Calculated properties

TaNbInC (P-3m1) by r2SCAN -> optical dielectric constant (real part, 633 nm) 9.0, Im(ε) at 633 nm 16
In3AsSe6 (P-1) by r2SCAN+rVV10 -> B/G 2.49, longitudinal acoustic velocity 2.73 km/s, sound velocity v_T (shear mode) 1.40 km/s, average elastic wave velocity v_m 1.57 km/s, Debye temperature 155 K, glass limit of κ_lat 0.34 W m-1 K-1